rVV10 predicts that a neutral Pt-on-Se antisite (Pt_Se) (site 2 of 3) in Pt3TeS2Se3 (#156) (36-atom simulation cell, with respect to the elemental phases) has a formation enthalpy of 1.00 eV. hybrid DFT (HSE06) predicts that a neutral Ru-on-Cr antisite (Ru_Cr) in CrRu3 (#44) (36-atom supercell, Cr-rich conditions) (remark: doubtful: it includes the strain energy of another functional's geometry) has a formation enthalpy of -1.95 eV. DFT-PBEsol predicts that the neutral La self-interstitial (La_i) in La10Sn4O3 (#139) (34-atom simulation cell, with respect to the elemental phases) has a formation enthalpy of 0.30 eV. DFT (r2SCAN) gives a neutral Nb-on-Pd antisite (Nb_Pd) in NbRhPtPd (#119) (32-atom simulation cell, with respect to the elemental phases) a formation enthalpy of -0.16 eV. DFT-PBEsol predicts that the neutral Sc self-interstitial (Sc_i) in Fr2ScInCl6 (#225) (30-atom simulation cell, with respect to the elemental phases) has a formation enthalpy of 2.73 eV. DFT (r2SCAN) gives a neutral Fe monovacancy (V_Fe) in Ba3ScFe2O9 (#164) (30-atom simulation cell, with respect to the elemental phases) a formation enthalpy of 8.12 eV. SOGGA predicts that a neutral Sn monovacancy (V_Sn) (5-fold site) in Ba2Mg4Sn3Ge (#115) (30-atom simulation cell, with respect to the elemental phases) (remark: doubtful: it includes the strain energy of another functional's geometry) has a formation enthalpy of 1.88 eV. rev-vdW-DF2 predicts that neutral H at an interstitial site (H_i) in Hf6CN (#163) (32-atom simulation cell, with respect to the elemental phases) (remark: doubtful: it includes the strain energy of another functional's geometry) has a formation enthalpy of -0.71 eV. DFT (r2SCAN) gives the neutral N self-interstitial (N_i) in HfTa5N6 (#164) (48-atom simulation cell, with respect to the elemental phases) a formation enthalpy of 2.94 eV. r2SCAN+rVV10 gives a neutral Se monovacancy (V_Se) (next to 3 Cr and 1 Cu) in CuCr5Se8 (#119) (28-atom simulation cell, with respect to the elemental phases) (remark: doubtful: it includes the strain energy of another functional's geometry) a formation enthalpy of 2.59 eV. DFT-PBEsol gives a neutral Zn monovacancy (V_Zn) (site 2 of 3) in Au4Zn3In (#123) (32-atom simulation cell, with respect to the elemental phases) a formation enthalpy of 0.54 eV. DFT-PBEsol predicts that a neutral Sr monovacancy (v_Sr) (site 1 of 2) in Sr4MoVO8 (#65) (28-atom simulation cell, with respect to the elemental phases) (remark: doubtful) has a formation enthalpy of 3.66 eV. DFT (r2SCAN) gives a neutral Pt-on-Cu antisite (Pt_Cu) (site 4 of 4) in Pt2AuCu9 (#123) (48-atom simulation cell, with respect to the elemental phases) a formation enthalpy of 0.04 eV. DFT (r2SCAN) predicts that a neutral In monovacancy (v_In) in Sc2VInN (#123) (30-atom simulation cell, with respect to the elemental phases) has a formation enthalpy of 3.00 eV. r2SCAN-L predicts that a neutral N monovacancy (V_N) (next to 2 Cr, 1 Hf and 3 Zr) in HfZr2Cr2N5 (#12) (30-atom simulation cell, with respect to the elemental phases) (remark: doubtful: it includes the strain energy of another functional's geometry) has a formation enthalpy of 3.00 eV. hybrid DFT (HSE06) predicts that a neutral Ir monovacancy (V_Ir) (site 3 of 3) in Y2Ir4GaGe3 (#115) (30-atom simulation cell, with respect to the elemental phases) (remark: doubtful: it includes the strain energy of another functional's geometry) has a formation enthalpy of 1.26 eV.